First-principles data

r2SCAN+SOC gives a Ta₂NbWC₃(112̄0) slab (space group R3m) (4.6 Å film) (remark: doubtful: it includes the strain energy of another functional's geometry) a surface energy of 3.2 J m-2.
PBEsol predicts that an AgSbS₂(100) slab (space group P4mm) (11.0 Å film) has a surface energy of 0.2 J m-2.